First-principles data

compound  symmetry  case  theory  remark  mean electron effective mass [m_e]
orthorhombic LaCu2BiO2S2  Cmm2  -  GGA-PBEsol  -  0.58
triclinic C20H17N3O3  P1  P = 1 GPa  mTASK  doubtful  7.01